DFT results

Calculations on Cs2Cd2O3 (P21/m) with G0W0 from r²SCAN (with r²SCAN's spin-orbit coupling added) yield a calculated least direct gap by G0W0 with spin-orbit coupling of 2.59 eV and a calculated excess of the least direct gap over the band gap by G0W0 with spin-orbit coupling of 0.00 eV.
With G0W0 from r²SCAN (with r²SCAN's spin-orbit coupling added), we obtain for Ba3H5I (Cmcm) a calculated least direct gap by G0W0 with spin-orbit coupling of 4.59 eV and a calculated excess of the least direct gap over the band gap by G0W0 with spin-orbit coupling of 0.20 eV.
With G0W0 from r²SCAN (with r²SCAN's spin-orbit coupling added), we obtain for GeLi2S4Sr (I-42m) a calculated least direct gap by G0W0 with spin-orbit coupling of 4.09 eV and a calculated excess of the least direct gap over the band gap by G0W0 with spin-orbit coupling of 0.00 eV.
With G0W0 from r²SCAN (with r²SCAN's spin-orbit coupling added), we obtain for germanium diselenide (GeSe2) (Fdd2) a calculated least direct gap by G0W0 with spin-orbit coupling of 2.91 eV and a calculated excess of the least direct gap over the band gap by G0W0 with spin-orbit coupling of 0.03 eV.